Calculated properties

| Crystal | Functional | Lattice constant a [Å] | observed |
|---|---|---|---|
| D03 triiron silicide | r2SCAN | 5.617 | a = 5.64 Å |